Cl diffusion along the coincidence interface of Cu(111) with Ta-terminated trigonal Ta2N(0001) (matched at 13:9 surface cells, rotated by 13.9°, Ta2N strained by -1.2% and -1.2%) was studied in DFT-PBEsol (remark: the same calculation in r2SCAN missed its lab check; an idealized interface), where its Cl_Cu–V_Cu pair migration barrier along [-101] equals 1.86 eV and its Cl_Cu–V_Cu pair migration barrier along [1-21] equals 1.86 eV.